antipolar orthorhombic (Pbca) Hf0.5Zr0.5O2 with Si on 9.38% of the cation sites, stress-free, one quasi-random Zr15Hf14Si3O64 cell | HSE06 on r2SCAN+rVV10 geometries (remark: not checked against measurements) | HOMO energy relative to the polar Pca2_1 phase, anion-aligned: 0.17 eV | conduction-band-minimum shift from the polar Pca21 phase's value, anion-aligned: -0.14 eV
tetragonal (P42/nmc) ZrO2 with Bi on 12.5% of the cation sites and compensating vacancies on 3.12% of the O sites, stress-free, one quasi-random Zr28Bi4O62 cell | HSE06 on r2SCAN+rVV10 geometries (remark: not checked against measurements) | HOMO energy relative to the polar Pca2_1 phase, anion-aligned: -0.27 eV | conduction-band-minimum shift from the polar Pca21 phase's value, anion-aligned: 0.51 eV
cerium-doped o-Hf0.5Zr0.5O2 (Pbcn), dopant content 3.12% of cation sites, stress-free, one quasi-random Zr16Hf15CeO64 cell | HSE06 on r2SCAN+rVV10 geometries (remark: not checked against measurements) | HOMO energy relative to the polar Pca2_1 phase, anion-aligned: -0.34 eV | conduction-band-minimum shift from the polar Pca21 phase's value, anion-aligned: -0.13 eV
monoclinic (P21/c) HfO2 with Fe on 18.8% of the cation sites and compensating vacancies on 4.69% of the O sites, stress-free, one quasi-random Hf26Fe6O61 cell | HSE06 on r2SCAN+rVV10 geometries (remark: not checked against measurements) | HOMO energy relative to the polar Pca2_1 phase, anion-aligned: 0.02 eV | conduction-band-minimum shift from the polar Pca21 phase's value, anion-aligned: -0.04 eV
HfO2 + 6.25 at.% Be (cation basis), orthorhombic Pbca, antipolar, with 3.12% of O sites empty to balance the dopant charge, stress-free, one quasi-random Hf30Be2O62 cell | HSE06 on r2SCAN+rVV10 geometries (remark: not checked against measurements) | HOMO energy relative to the polar Pca2_1 phase, anion-aligned: 0.01 eV | conduction-band-minimum shift from the polar Pca21 phase's value, anion-aligned: -0.07 eV
antipolar orthorhombic (Pbca) Hf0.5Zr0.5O2 with Ca on 6.25% of the cation sites and Nb on 12.5% of the cation sites, stress-free, one quasi-random Hf13Zr13Nb4Ca2O64 cell | HSE06 on r2SCAN+rVV10 geometries (remark: not checked against measurements) | HOMO energy relative to the polar Pca2_1 phase, anion-aligned: 0.11 eV | conduction-band-minimum shift from the polar Pca21 phase's value, anion-aligned: -0.11 eV
t-phase (P42/nmc) ZrO2 with Ge dopants on 6.25% of cation sites filling adjacent cation planes in turn, planes normal to c in the polar phase, stress-free, Zr30Ge2O64 cell | HSE06 on r2SCAN+rVV10 geometries (remark: not checked against measurements) | HOMO energy relative to the polar Pca2_1 phase, anion-aligned: -0.19 eV | conduction-band-minimum shift from the polar Pca21 phase's value, anion-aligned: 0.17 eV
antipolar Pbca phase of HfO2 with 12.5% Te substitution on the cation sublattice, stress-free, one quasi-random Hf28Te4O64 cell | HSE06 on r2SCAN+rVV10 geometries (remark: not checked against measurements) | HOMO energy relative to the polar Pca2_1 phase, anion-aligned: 0.06 eV | conduction-band-minimum shift from the polar Pca21 phase's value, anion-aligned: -0.16 eV
tetragonal (P42/nmc) HfO2 with Ba on 3.12% of the cation sites and compensating vacancies on 1.56% of the O sites, stress-free, one quasi-random Hf31BaO63 cell | HSE06 on r2SCAN+rVV10 geometries (remark: not checked against measurements; the tetragonal cell is distorted, and is tetragonal only on average) | HOMO energy relative to the polar Pca2_1 phase, anion-aligned: -0.04 eV | conduction-band-minimum shift from the polar Pca21 phase's value, anion-aligned: 0.38 eV
monoclinic (P21/c) ZrO2 with Y on 12.5% of the cation sites, Ti on 6.25% of the cation sites and compensating vacancies on 3.12% of the O sites, stress-free, one quasi-random Zr26Y4Ti2O62 cell | HSE06 on r2SCAN+rVV10 geometries (remark: not checked against measurements; the polar phase is strongly distorted) | HOMO energy relative to the polar Pca2_1 phase, anion-aligned: -0.04 eV | conduction-band-minimum shift from the polar Pca21 phase's value, anion-aligned: 0.01 eV
monoclinic HfO2, space group P21/c, doped with aluminum (6.25% of cation sites) and containing 1.56% compensating oxygen vacancies, stress-free, one quasi-random Hf30Al2O63 cell | HSE06 on r2SCAN+rVV10 geometries (remark: not checked against measurements) | HOMO energy relative to the polar Pca2_1 phase, anion-aligned: 0.07 eV | conduction-band-minimum shift from the polar Pca21 phase's value, anion-aligned: 0.33 eV
P21/c-phase Hf0.5Zr0.5O2 with 3.12% of the cation sites taken by Ga and 1.56% of the anion sites taken by F, stress-free, one quasi-random Zr16Hf15GaO63F cell | HSE06 on r2SCAN+rVV10 geometries (remark: not checked against measurements) | HOMO energy relative to the polar Pca2_1 phase, anion-aligned: 0.05 eV | conduction-band-minimum shift from the polar Pca21 phase's value, anion-aligned: -0.28 eV
tetragonal (P42/nmc) ZrO2 doped with 12.5 at.% Ce (cation basis), stress-free, one quasi-random Zr28Ce4O64 cell | HSE06 on r2SCAN+rVV10 geometries (remark: not checked against measurements) | HOMO energy relative to the polar Pca2_1 phase, anion-aligned: -0.17 eV | conduction-band-minimum shift from the polar Pca21 phase's value, anion-aligned: 0.09 eV
orthorhombic antipolar polymorph of Hf0.5Zr0.5O2 with Pbca symmetry, stress-free, one quasi-random Hf16Zr16O64 cell | HSE06 on r2SCAN+rVV10 geometries (remark: not checked against measurements) | HOMO energy relative to the polar Pca2_1 phase, anion-aligned: -0.13 eV | conduction-band-minimum shift from the polar Pca21 phase's value, anion-aligned: -0.18 eV
monoclinic (P21/c) HfO2 with Al on 12.5% of the cation sites and compensating vacancies on 3.12% of the O sites, with the dopants clustered on neighbouring sites, stress-free, Hf28Al4O62 cell | HSE06 on r2SCAN+rVV10 geometries (remark: not checked against measurements) | HOMO energy relative to the polar Pca2_1 phase, anion-aligned: 0.11 eV | conduction-band-minimum shift from the polar Pca21 phase's value, anion-aligned: -0.03 eV
Ga/Nb co-doped tetragonal ZrO2 (P42/nmc) with 3.12% Ga and 3.12% Nb on the cation sites, stress-free, one quasi-random Zr30GaNbO64 cell | HSE06 on r2SCAN+rVV10 geometries (remark: not checked against measurements) | HOMO energy relative to the polar Pca2_1 phase, anion-aligned: -0.15 eV | conduction-band-minimum shift from the polar Pca21 phase's value, anion-aligned: 0.08 eV
tetragonal ZrO2 (P42/nmc) whose cation sites are 3.12% Al and 3.12% Y and whose O sites are 1.56% vacant for charge compensation, stress-free, one quasi-random Zr30AlYO63 cell | HSE06 on r2SCAN+rVV10 geometries (remark: not checked against measurements) | HOMO energy relative to the polar Pca2_1 phase, anion-aligned: -0.09 eV | conduction-band-minimum shift from the polar Pca21 phase's value, anion-aligned: 0.27 eV
Ge-doped t-Hf0.5Zr0.5O2 (P42/nmc) with 3.12% cation substitution and 3.12% of O sites vacant, the vacancies left uncompensated, stress-free, one quasi-random Zr16Hf15GeO62 cell | HSE06 on r2SCAN+rVV10 geometries (remark: not checked against measurements) | HOMO energy relative to the polar Pca2_1 phase, anion-aligned: 0.83 eV | conduction-band-minimum shift from the polar Pca21 phase's value, anion-aligned: 0.36 eV
monoclinic (P21/c) ZrO2 with Ga on 6.25% of the cation sites and Ta on 6.25% of the cation sites, stress-free, one quasi-random Zr28Ga2Ta2O64 cell | HSE06 on r2SCAN+rVV10 geometries (remark: not checked against measurements) | HOMO energy relative to the polar Pca2_1 phase, anion-aligned: 0.03 eV | conduction-band-minimum shift from the polar Pca21 phase's value, anion-aligned: -0.23 eV
In,Nb:Hf0.5Zr0.5O2, orthorhombic Pbcn, 12.5% In + 12.5% Nb on cation sites, stress-free, one quasi-random Hf12Zr12In4Nb4O64 cell | HSE06 on r2SCAN+rVV10 geometries (remark: not checked against measurements) | HOMO energy relative to the polar Pca2_1 phase, anion-aligned: -0.30 eV | conduction-band-minimum shift from the polar Pca21 phase's value, anion-aligned: 0.15 eV
antipolar orthorhombic (Pbca) HfO2 with La on 12.5% of the cation sites and W on 6.25% of the cation sites, stress-free, one quasi-random Hf26La4W2O64 cell | HSE06 on r2SCAN+rVV10 geometries (remark: not checked against measurements) | HOMO energy relative to the polar Pca2_1 phase, anion-aligned: 0.09 eV | conduction-band-minimum shift from the polar Pca21 phase's value, anion-aligned: -0.01 eV
tetragonal (P42/nmc) Hf0.75Zr0.25O2 with uncompensated O vacancies on 4.69% of the O sites, stress-free, one quasi-random Hf24Zr8O61 cell | HSE06 on r2SCAN+rVV10 geometries (remark: not checked against measurements) | HOMO energy relative to the polar Pca2_1 phase, anion-aligned: 0.02 eV | conduction-band-minimum shift from the polar Pca21 phase's value, anion-aligned: -0.08 eV
P21/c monoclinic Hf0.5Zr0.5O2 with 6.25% Gd and 3.12% Ge cation-site substitution and 1.56% compensating O-site vacancies, stress-free, one quasi-random Zr15Hf14Gd2GeO63 cell | HSE06 on r2SCAN+rVV10 geometries (remark: not checked against measurements; 4f levels left out) | HOMO energy relative to the polar Pca2_1 phase, anion-aligned: 0.00 eV | conduction-band-minimum shift from the polar Pca21 phase's value, anion-aligned: 0.10 eV
P21/c-phase ZrO2 with 6.25% of the cation sites taken by Al and 3.12% of the anion sites taken by F, stress-free, one quasi-random Zr30Al2O62F2 cell | HSE06 on r2SCAN+rVV10 geometries (remark: not checked against measurements) | HOMO energy relative to the polar Pca2_1 phase, anion-aligned: 0.10 eV | conduction-band-minimum shift from the polar Pca21 phase's value, anion-aligned: -0.25 eV
HfO2:Gd,Ce (Pbcn, cation fractions 6.25% Gd and 3.12% Ce, compensating V_O on 1.56% of O sites), stress-free, one quasi-random Hf29Gd2CeO63 cell | HSE06 on r2SCAN+rVV10 geometries (remark: not checked against measurements; 4f levels left out) | HOMO energy relative to the polar Pca2_1 phase, anion-aligned: -0.27 eV | conduction-band-minimum shift from the polar Pca21 phase's value, anion-aligned: 0.18 eV
tetragonal (P42/nmc) Hf0.25Zr0.75O2 with Ce on 6.25% of the cation sites, stress-free, one quasi-random Zr23Hf7Ce2O64 cell | HSE06 on r2SCAN+rVV10 geometries (remark: not checked against measurements) | HOMO energy relative to the polar Pca2_1 phase, anion-aligned: -0.19 eV | conduction-band-minimum shift from the polar Pca21 phase's value, anion-aligned: 0.10 eV
monoclinic HfO2, space group P21/c, doped with lanthanum (12.5% of cation sites) and containing 3.12% compensating oxygen vacancies, stress-free, one quasi-random Hf28La4O62 cell | HSE06 on r2SCAN+rVV10 geometries (remark: not checked against measurements) | HOMO energy relative to the polar Pca2_1 phase, anion-aligned: -0.10 eV | conduction-band-minimum shift from the polar Pca21 phase's value, anion-aligned: -0.46 eV
Sb-doped tetragonal (P42/nmc) Hf0.5Zr0.5O2 with Sb on 6.25% of cation sites and compensating vacancies on 1.56% of O sites, stress-free, one quasi-random Hf15Zr15Sb2O63 cell | HSE06 on r2SCAN+rVV10 geometries (remark: not checked against measurements; the tetragonal cell is distorted, and is tetragonal only on average) | HOMO energy relative to the polar Pca2_1 phase, anion-aligned: -0.33 eV | conduction-band-minimum shift from the polar Pca21 phase's value, anion-aligned: 0.46 eV
Nb,N-codoped t-HfO2 (P42/nmc) with 6.25% Nb on the cation sublattice and 3.12% N on the anion sublattice, stress-free, one quasi-random Hf30Nb2O62N2 cell | HSE06 on r2SCAN+rVV10 geometries (remark: not checked against measurements) | HOMO energy relative to the polar Pca2_1 phase, anion-aligned: -0.10 eV | conduction-band-minimum shift from the polar Pca21 phase's value, anion-aligned: 0.20 eV
HfO2:Zr (P21/c monoclinic, Zr on 75% of cation sites) with the dopants filling neighbouring cation layers in turn, the layers normal to the b axis of the polar phase, stress-free, Zr24Hf8O64 cell | HSE06 on r2SCAN+rVV10 geometries (remark: not checked against measurements) | HOMO energy relative to the polar Pca2_1 phase, anion-aligned: 0.01 eV | conduction-band-minimum shift from the polar Pca21 phase's value, anion-aligned: -0.31 eV
monoclinic (P21/c) HfO2 with Sn on 25% of the cation sites, stress-free, one quasi-random Hf24Sn8O64 cell | HSE06 on r2SCAN+rVV10 geometries (remark: not checked against measurements) | HOMO energy relative to the polar Pca2_1 phase, anion-aligned: 0.07 eV | conduction-band-minimum shift from the polar Pca21 phase's value, anion-aligned: 0.05 eV
monoclinic Hf0.5Zr0.5O2, space group P21/c, doped with nickel (6.25% of cation sites) and containing 3.12% compensating oxygen vacancies, stress-free, one quasi-random Hf15Zr15Ni2O62 cell | HSE06 on r2SCAN+rVV10 geometries (remark: not checked against measurements) | HOMO energy relative to the polar Pca2_1 phase, anion-aligned: 0.00 eV | conduction-band-minimum shift from the polar Pca21 phase's value, anion-aligned: -0.10 eV